Calculated properties

Crystal  Space group  System  Method  Remark  Result  experiment
Sc4TiCd5  P4/mmm  -  PBEsol+SOC  -  N(E) within ~0.2 eV of EF 1.045 states/eV per atom; maximum local spin moment 0.682 μB; largest orbital moment magnitude on any atom 0.008 μB  -
Sc3Sn2N4  R-3m, #166  -  HSE06 hybrid DFT  -  calculated band gap 0.0 eV  -
W  Im-3m  -0.75% uniaxial strain along [111]  SCAN+rVV10  -  N(E) within ~0.2 eV of EF 0.421 states/eV per atom; mean magnitude of the group velocity on the Fermi surface 8.753 10⁵ m/s; strain energy per atom 1.589 meV per atom; tension-positive uniaxial stress -3.225 GPa  -
BaAuAg  C2/m, #12  -  r2SCAN meta-GGA  -  N(E) within ~0.2 eV of EF 0.372 states/eV per atom  -
ScPd6Te  P4/mmm, #123  -  PET-OMat-S (machine-learned potential)  without LO-TO splitting  highest Γ-point phonon frequency 204 cm-1  -
Zn2Sn2BiAsSb2  P1, #1  [001] axis strained uniaxially by +1.2%  SevenNet-l3i5 (machine-learned potential)  -  strain energy per atom 0.490 meV per atom; tension-positive uniaxial stress 0.416 GPa  -
Ru3Ir2Co7  P3m1, #156  -  DFT (PBEsol)  -  atomic volume 12 Å³ per atom  -
Ba2LuO3F  P4/nmm, #129  -  HSE06 hybrid DFT  -  crystal density 6.775 g cm⁻³; mean NN distance 2.332 angstrom; lattice constant a 4.313 angstrom; cell length c 13.62 angstrom; average distance from the Lu site to its 5 nearest neighbors 2.169 angstrom  -
YPS (Y2Si2O7)  P2_1/m, #11  -  r2SCANh  -  calculated band gap 6.8 eV  -
CrIr4  I4/m, #87  -  RPA@PBEsol  doubtful: it includes the strain energy of another functional's geometry  ΔEf -0.1 eV/atom  -
Mg6SnAl  P4/mmm, #123  constrained to the Mg6GaAl lattice  r2SCAN meta-GGA  -  bulk modulus K 60 GPa  -
Fe7Pt  Pmmm, #47  -  r2SCAN meta-GGA  -  total magnetic moment per atom 2.5 μB/atom  -
Ti4MnAu3  P4/mmm  -  MACE-MPA-0 (machine-learned potential)  -  lowest zone-centre optic mode frequency (negative when imaginary) 37.97 cm-1  -
FePtAl2  P4/mmm  -  r2SCAN-L  -  N(E) within ~0.2 eV of EF 0.217 states/eV per atom; mean magnitude of the group velocity on the Fermi surface 5.834 10⁵ m/s  -
chalcopyrite zinc tin diphosphide  -  +1% (001) biaxial strain  B3LYP  -  calculated minimum direct band gap 1.832 eV; median optical excitation energy 5.031 eV  unstrained ZnSnP2 (chalcopyrite, I-42d): band gap = 1.45 eV
Pd7Cu2  C2/m, #12  -  MACE-MPA-0 (machine-learned potential)  -  ΔEf 0.0 eV/atom  -
Ni3Cu2Zn3  Immm, #71  -  SevenNet-l3i5 (machine-learned potential)  -  atomic volume 12 Å³ per atom  -
CaP4  P2_1/c, #14  -  DFT-LDA  doubtful: the gap is so narrow that the bands may be inverted  directionally averaged hole effective mass (harmonic mean) 0.514 m0  -
Hf4Mo3  C2/m, #12  -  DFT (PBEsol)  -  atomic volume 18 Å³ per atom  -
HfZrSe2Te2  P-3m1  +1% biaxial strain in the (0001) plane, other dimensions held  r2SCAN+D3(BJ)  -  mean NN distance 2.755 angstrom; shortest bond length from Te to its first coordination sphere 2.890 angstrom; longest Te bond length in the first coordination shell 2.916 angstrom  -
C4H12F4O2Se2Sn2  P-1, #2  [100] axis strained uniaxially by +2.4%  HSE06+D3  doubtful: the cell may not be fully relaxed  conduction-band effective mass 1.28 m0  -
germanium carbide (GeC)  P6_3/mmc, #194  [0001] axis strained uniaxially by -3.6%  r2SCAN+rVV10  -  lowest zone-centre optic mode frequency (negative when imaginary) 52.94 cm-1  -
Ce2CuRuSi2  P-4m2, #115  -0.75% (001) biaxial strain  DFT (PBEsol)  -  perpendicular strain ε⊥ along the (001) normal 0.743 %  -
Ga4Al3P6As  R3m, #160  +0.5% (10-10) biaxial strain  r2SCAN meta-GGA  -  directionally averaged hole effective mass (harmonic mean) 0.350 m0; strain energy per atom 0.541 meV per atom; mean in-plane stress (negative in compression) 0.901 GPa  -
Nb2ZrSeTe5  P3m1  -  rev-vdW-DF2  -  atomic volume 27 Å³ per atom  -
Sn2Te3  P1, #1  -  HSE06 hybrid DFT  -  longest Sn bond length in the first coordination shell 3.753 angstrom  -
FePtSb6  C2/m, #12  -  HLE16  -  calculated band gap 0.0 eV  -
TiAsSe4  P2/m, #10  constrained to the TiAsS4 lattice  WC  -  N(E) within ~0.2 eV of EF 0.418 states/eV per atom  -
Cd6S5Se  R3m, #160  -  Stillinger-Weber (force field)  -  atomic volume 25 Å³ per atom  -
Ag2AlInSTe3  P1  -  HSE06 hybrid DFT  -  crystal density 5.373 g cm⁻³; mean NN distance 2.518 angstrom; lattice constant a 6.256 angstrom; lattice parameter b 6.349 angstrom; cell length c 7.405 angstrom; average distance from the In site to its 4 nearest neighbors 2.726 angstrom  -
Nb2MoSe4Te2  P3m1, #156  -  rev-vdW-DF2  -  ΔEf -0.7 eV/atom  -
Pd6MnNiS8  P2/m, #10  [100] axis strained uniaxially by +1%  DFT (PBEsol)  -  atomic volume 17 Å³ per atom  -